DFT results

amorphous SiO2 with 4.1 OH per nm², tricarbonyl(cycloheptatriene)molybdenum adsorbed on a full inhibitor layer of butylphosphonic acid (bound by BuPO3H2 + OH* → PC4H10O3* + H2O; 3.4 per nm²), 1.45 nm² cell; optB88-vdW//r²SCAN+rVV10 (remark: not checked against measurements; one patch of a glass that a learned potential made; the slab has a lower form); adsorption energy for molecular (undissociated) adsorption, negative if favourable: -0.98 eV
an extra B atom in amorphous Ta2N, in one cell, at the most stable site, with nearby atoms Ta 2.18, Ta 2.21, Ta 2.29, Ta 2.33, Ta 2.40, Ta 2.62 Å away; DFT-r2SCAN (remark: a learned potential made the glass); boron vibrational wavenumber in the fixed host (lowest of three modes): 312 cm-1; frequency of the second-lowest of the three boron vibrational modes with the host held fixed: 644 cm-1; highest of the three B vibrational frequencies with host atoms fixed: 711 cm-1
neutral Mn atom interacting with a neutral Pb atom in vacuum, lowest-energy electronic solution found, classical scattering integral over the repulsive part of the pair potential, energy as E$_{CM}$; scalar-relativistic LDA (remark: not checked against measurements); cross section for momentum transfer at an energy of 100 eV: 4.80 Å²; cross section for momentum transfer at an energy of 300 eV: 3.00 Å²; cross section for momentum transfer at an energy of 1000 eV: 1.65 Å²; cross section for momentum transfer at an energy of 3000 eV: 0.904 Å²
one Fe atom on free-standing single-layer h-BN with an SW (55-77) defect, TS for passing through the sheet; r²SCAN+rVV10 (remark: the atom heals the defect); E$_{def}$ of the sheet: 1.25 eV
C$_6$H$_6$-covered Ru(10$\bar{1}$1), slab area 1.59 × 10⁻¹⁴ cm² per cell; RPBE//rev-vdW-DF2 (remark: not checked against measurements); average E$_{ads}$ at 0.6 adsorbates/nm², negative for exothermic adsorption: -0.87 eV; average E$_{ads}$ at 1.3 adsorbates/nm², negative for exothermic adsorption: -0.80 eV; average E$_{ads}$ at 1.9 adsorbates/nm², negative for exothermic adsorption: -0.69 eV; average E$_{ads}$ at 2.5 adsorbates/nm², negative for exothermic adsorption: -0.50 eV
slab model of the monoclinic ZrO$_2$ (001) surface (P21/c, free-standing, 4 cation layers), adsorbate-free; HSE06 on r²SCAN+rVV10 geometries (remark: not checked against measurements; the k-mesh can miss a band edge); E$_{ea}$ relative to the bulk conduction-band edge (mean of both sides): 3.13 eV
monoclinic HfO2 in P21/c, Cr on Hf's site, charge +1, spin 1/2, about C1 symmetry, nucleus: O with 1 Cr at 1.64 Å and 2 Hf at 2.40 to 2.52 Å, 1.64 Å from the atom with the most spin; r²SCAN on HSE06 geometries (remark: in a test radical the isotropic part was over 25% off the all-electron value); isotropic ¹⁷O hyperfine constant A$_{iso}$: 16.4 MHz; axial component of the ¹⁷O hyperfine tensor, (A∥ − A$_{iso}$)/2: -6.24 MHz
TiN(100) surface carrying 5.6 adsorbed oxygen atoms per nm², with no adsorbates beforehand, periodic surface cell, 0.71 nm² in area; r²SCAN+rVV10 (remark: a rebuilt layer, which a real surface needn't reach); work function Φ: 4.69 eV; ΔΦ relative to the unmodified surface: 1.89 eV
a-InGaO (In:Ga = 2:1), O atom (neighbours Ga at 1.95 Å (which has 5 O), Ga at 2.11 Å (4 O), In at 2.15 Å (5 O), In at 2.22 Å (5 O); 2.49 Å from the defect) at an O vacancy holding two H (charge 0; as two H on metals; the missing O was bonded to 3 In and 1 Ga; nearest metals Ga at 1.9 Å, In at 2.2 Å, In at 2.3 Å, In at 2.5 Å and In at 3.4 Å); HSE06 on r²SCAN geometries (remark: such values missed their lab check; a learned potential made the glass; the sign means little, as η is near 1); electric quadrupole coupling constant C_Q of the O-17 nucleus: 1.67 MHz; EFG tensor asymmetry: 0.92
AlN glass, reaction Al-N + H2 → Al-H + H-N of one molecule with one Al-N bond, reaction at one typical 1.97 Å bond, where the attacked Al has 4 N ligands and the departing N binds 4 Al at 89°, 107° and 112° to that bond; r²SCAN on r²SCAN+rVV10 geometries (remark: barely checked against measurements; a learned potential made the glass; other bonds change too; probably about 0.2 eV too low, to judge by coupled cluster on molecules; the search is unsure in glasses with a metal; leaves out any barrier to the bond's final parting); energy of the transition state with respect to the separated reactants (free molecule and glass): 2.57 eV; reaction barrier measured from the molecule's most stable state beside the bond: 1.18 eV
surface reaction AlClI$_2$_ads → AlI$_2$_ads + Cl_ads on NiAl(110), Al/Ni termination; r²SCAN+rVV10//rev-vdW-DF2 (remark: the same calculation in rev-vdW-DF2 missed its lab check); transition-state energy relative to the gas-phase reactant: -1.63 eV
gas-phase dissociation InMe(OH)⁻ → InMe⁻ + OH; ωB97M-V//ωB97X-D3(BJ) (remark: not checked against measurements); dissociation energy D_0: 3.98 eV
C in Fd-3m, O on C's site next to a vacancy of C, charge -1, spin 3/2, about Cs symmetry; r²SCAN on HSE06 geometries (remark: such values missed their lab check; the ground state is unsure; not corrected for spin contamination); D$_{SS}$: -1365 MHz; magnitude of the zero-field splitting parameter E (spin-spin contribution only): 230 MHz
gas-phase dissociative electron attachment e⁻ + Se(vinyl)Cl → SeCl⁻ + C2H3; CCSD(T)//ωB97X-D3(BJ) (remark: not checked against measurements); thermochemical threshold at 0 K: 0.60 eV
gas-phase dissociation GaMeI⁻ → GaMe + I⁻; ωB97M-V//ωB97X-D3(BJ) (remark: not checked against measurements); dissociation energy D_0: 0.79 eV
bixbyite indium sesquioxide, nitrogen–hydrogen defect pair (N$_{\mathrm{O}}$–H$_{\mathrm{i}}$), charge 0, atom: N with 1 H at 1.03 Å, 4 In at 2.16 to 2.49 Å and 1 O at 2.79 Å, part of the defect; r²SCAN ΔSCF (remark: such values missed their lab check); N 1s core-level binding energy shift relative to substitutional N on the O site in charge state -1: 1.56 eV; initial-state contribution to the N 1s core-level shift relative to substitutional N on the O site in charge state -1: 1.01 eV; N 1s XPS shift due to final-state effects (referenced to nitrogen substituting for oxygen in the -1 charge state): 0.55 eV
Si-doped o-ZrO$_2$ (Pca2₁) at 12.5% of the cation sites, with the dopants layered in successive adjacent cation planes perpendicular to a, zero stress, Zr$_{28}$Si$_4$O$_{64}$ supercell, single domain, axis 1 ∥ long axis, axis 3 ∥ P (fluorite reference); r²SCAN+rVV10 (remark: not checked against measurements); elastic tensor component C$_{44}$: 82 GPa; elastic tensor component C$_{55}$: 66 GPa; elastic tensor component C$_{66}$: 106 GPa
*TaBr$_4$ → *TaBr$_3$ + *Br on TaSi$_2$(10$\bar{1}$2) (Si-terminated); harmonic transition-state theory on RPBE//rev-vdW-DF2 (remark: the surface itself rearranges); log10(k$_{rev}$/s⁻¹) at 300 °C, per site at unit coverages: 7.4
amorphous In-Ga-Zn oxide (In:Ga:Zn = 5:1:6), O atom (bonded to 2 In and 1 Zn; 3.26 Å from the defect) at interstitial H (charge -1; as H on metal; nearest metals Zn at 1.6 Å, In at 2.0 Å, Zn at 3.0 Å, Ga at 3.1 Å and Zn at 3.2 Å); LAK on r²SCAN geometries (remark: such values missed their lab check; a learned potential made the glass; usually not the lowest form at this charge); electric quadrupole coupling constant C_Q of the O-17 nucleus: 3.40 MHz
gaseous SCl3, name: sulfur trichloride; CCSD(T)//ωB97X-D3(BJ) (remark: not checked against measurements); VIE: 9.35 eV; vertical EA: 2.80 eV; anion VDE: 4.39 eV
InGaZnO4 (R3m) with Sb on 6.25% of the Ga sites (7.7×10²⁰ cm⁻³), crystal with Ga and Zn in separate layers, periodic array of neutral dopants, at the undoped r2SCAN lattice, no spin-orbit coupling; DFT-r2SCAN (remark: not checked against measurements); theoretical mean energy of the Sb s level in the gap (above the valence band edge): 1.59 eV; theoretical bottom of the Sb s level in the gap (above the valence band edge): 1.50 eV; theoretical top of the Sb s level in the gap (above the valence band edge): 1.65 eV; filling of the Sb s level in the gap: 100 %; share on Sb of the Sb s level in the gap: 29 %
Si$_2$N$_2$O glass, reaction Si-N + NH3 → Si-NH2 + H-N of one molecule with one Si-N bond, scission of a representative 1.72 Å bond, with 4 N around the attacked silicon and 3 Si around the leaving nitrogen, whose other bonds lie 118° and 128° from it; PBE0-D3(BJ) on r²SCAN+rVV10 geometries (remark: the same calculation in r2SCAN+rVV10 missed its lab check on reaction energies; a learned potential made the glass; other bonds change too; the attacked bond doesn't fully break); Δ$_r$E relative to the infinitely separated molecule and glass, negative if exoergic: 1.16 eV
gas-phase reaction MnI2 → MnI + I; a collision-limit estimate on PBE0-D3(BJ) (remark: not checked against measurements); log10 of the upper limit to the high-pressure-limit rate constant (s⁻¹) at 200 °C: -17.8; log10 of the upper limit to the high-pressure-limit rate constant (s⁻¹) at 300 °C: -11.8; log10 of the upper limit to the high-pressure-limit rate constant (s⁻¹) at 400 °C: -7.6
amorphous Al$_2$O$_3$ with 7.2×10¹⁴ OH/cm², MoO2Br2 adsorbed on a full inhibitor layer of aniline (bound by aniline + OH* → C6H6N* + H2O; 4.5 per nm²), surface cell area 1.11 nm², p = 10 Pa; transition-state theory on rev-vdW-DF2//r²SCAN+rVV10 (remark: not checked against measurements; one patch of a glass that a learned potential made; the slab has a lower form; with estimated vibrations); log10 of the equilibrium fractional coverage by the intact molecule at 400 °C, ignoring reactions: -12.0